Computed values

At the r²SCAN+rVV10 level, a full inhibitor layer of butylphosphonic acid (bound by BuPO3H2 → PC4H10O3* + ½ H2) on clean W(110) (1.48 nm² cell, 5.4 molecules per nm²) (remark: its electronic state is in doubt; some protons have moved) shows a vacuum level relative to the Fermi level, E_vac − EF of 2.30 eV.
At the rev-vdW-DF2 level, TiN(100) (N/Ti termination) with a cyclopentadienyl adlayer (1.34 nm² cell) shows a work function for an areal density of 0.7 adsorbates per nm² of 3.55 eV, a mean net charge per adsorbate from Bader analysis, coverage 0.7 per nm² of -0.58 e, a work function for an areal density of 1.5 adsorbates per nm² of 3.85 eV, a mean net charge per adsorbate from Bader analysis, coverage 1.5 per nm² of -0.56 e, a work function for an areal density of 2.2 adsorbates per nm² of 4.09 eV and a mean net charge per adsorbate from Bader analysis, coverage 2.2 per nm² of -0.55 e.
According to rev-vdW-DF2, NH2 overlayer on Ru(10-15) (1.35 nm² cell) has a work function for an areal density of 8.9 adsorbates per nm² of 2.56 eV, a mean net charge per adsorbate from Bader analysis, coverage 8.9 per nm² of -0.39 e, a work function for an areal density of 10.3 adsorbates per nm² of 2.43 eV, a mean net charge per adsorbate from Bader analysis, coverage 10.3 per nm² of -0.39 e, a work function for an areal density of 11.8 adsorbates per nm² of 2.48 eV and a mean net charge per adsorbate from Bader analysis, coverage 11.8 per nm² of -0.38 e.
According to rev-vdW-DF2, CHC adsorbed on PtSi(011) with Si termination (axes b < a < c) (1.58 nm² cell) has a work function for an areal density of 0.6 adsorbates per nm² of 4.83 eV, a mean net charge per adsorbate from Bader analysis, coverage 0.6 per nm² of -0.77 e, a work function for an areal density of 2.5 adsorbates per nm² of 4.29 eV, a mean net charge per adsorbate from Bader analysis, coverage 2.5 per nm² of -0.77 e, a work function for an areal density of 5.1 adsorbates per nm² of 3.76 eV and a mean net charge per adsorbate from Bader analysis, coverage 5.1 per nm² of -0.77 e.
According to r2SCAN, a free-standing (110) nanofilm (thickness 1.21 nm) of metallic rhodium in Fm-3m (9 atomic layers, with 9.8 O atoms/nm² adsorbed in an ordered layer on the top face) (remark: this method missed its lab check on elements' work functions; magnetic here, unlike the bulk, perhaps spuriously) has an average work function of the top and bottom surfaces of 5.94 eV.
According to rev-vdW-DF2, an adsorbate layer of CH3 on RuAl(100) with Al termination (1.07 nm² cell) has a work function for an areal density of 0.9 adsorbates per nm² of 3.73 eV, a mean net charge per adsorbate from Bader analysis, coverage 0.9 per nm² of -0.80 e, a work function for an areal density of 2.8 adsorbates per nm² of 4.30 eV, a mean net charge per adsorbate from Bader analysis, coverage 2.8 per nm² of -0.78 e, a work function for an areal density of 5.6 adsorbates per nm² of 4.90 eV and a mean net charge per adsorbate from Bader analysis, coverage 5.6 per nm² of -0.75 e.
According to rev-vdW-DF2, H/Mo(110) adlayer system with atomic H (1.12 nm² cell) has a work function for an areal density of 0.9 adsorbates per nm² of 4.84 eV, a mean net charge per adsorbate from Bader analysis, coverage 0.9 per nm² of -0.46 e, a work function for an areal density of 2.7 adsorbates per nm² of 4.84 eV, a mean net charge per adsorbate from Bader analysis, coverage 2.7 per nm² of -0.46 e, a work function for an areal density of 5.3 adsorbates per nm² of 4.86 eV and a mean net charge per adsorbate from Bader analysis, coverage 5.3 per nm² of -0.45 e.
At the r2SCAN level, a free-standing (0001) nanofilm (thickness 4.97 nm) of tungsten carbide in P-6m2 (35 atomic layers, both faces W-terminated) (remark: this method missed its lab check on elements' work functions) shows a workfunction ϕ of 5.13 eV.
At the r²SCAN+rVV10 level, one Cd atom on free-standing graphene with a divacancy whose 4 rim atoms each carry one H (where it lands, in a periodic sheet of 74 atoms) shows an electron work function at the surface on the atom's side of 4.34 eV.
According to rev-vdW-DF2, the CH3O/MoSi2(110) adlayer (tetragonal, Mo/Si-terminated substrate) (1.25 nm² cell) (remark: the surface itself rearranges; at best metastable in rev-vdW-DF2; may be far too high, as forms that rebuild the surface were set aside) has a work function for an areal density of 11.2 adsorbates per nm² of 2.82 eV, a mean net charge per adsorbate from Bader analysis, coverage 11.2 per nm² of -0.77 e, a work function for an areal density of 12.8 adsorbates per nm² of 3.08 eV and a mean net charge per adsorbate from Bader analysis, coverage 12.8 per nm² of -0.75 e.
At the r²SCAN+rVV10 level, a full inhibitor layer of acetylacetone (enol) (bound by Hacac → C5H7O2* + ½ H2) on bare Cu(111) (1.48 nm² cell, 2.7 molecules per nm²) shows a vacuum level relative to the Fermi level, E_vac − EF of 3.06 eV.
At the rev-vdW-DF2 level, an adlayer of atomic Al on Al-terminated NiAl(100) (1.0 nm² cell) (remark: lies above a mixture of thinner and denser layers in rev-vdW-DF2) shows a work function for an areal density of 10.0 adsorbates per nm² of 4.51 eV and a mean net charge per adsorbate from Bader analysis, coverage 10.0 per nm² of 0.01 e.
At the r²SCAN+rVV10 level, initially bare Al(110), after adsorbing 8.9 Br per nm² (0.90 nm² cell) (remark: a rebuilt layer, which a real surface needn't reach; this method missed its lab check on level shifts) shows an electronic work function of 5.54 eV and a work function change upon surface modification of 1.36 eV.
At the rev-vdW-DF2 level, an overlayer of OH on the N-terminated (10-11) surface of ε-TaN (1.12 nm² cell) (remark: at best metastable in rev-vdW-DF2) shows a work function for an areal density of 11.6 adsorbates per nm² of 4.64 eV, a mean net charge per adsorbate from Bader analysis, coverage 11.6 per nm² of -0.60 e, a work function for an areal density of 12.5 adsorbates per nm² of 4.81 eV and a mean net charge per adsorbate from Bader analysis, coverage 12.5 per nm² of -0.59 e.
According to r2SCAN, a free-standing 1.78 nm thick (11-20) film of MoP in P-6m2 (11 atomic layers) (remark: this method missed its lab check on elements' work functions; magnetic here, unlike the bulk, perhaps spuriously) has a workfunction ϕ of 4.48 eV.
At the r2SCAN level, a free-standing 0.46 nm thick (110) film of TiSi2 in Cmcm (8 atomic layers, both faces Si-terminated and cut 0.40 Å above the next Si layer) (remark: this method missed its lab check on elements' work functions) shows a workfunction ϕ of 4.95 eV.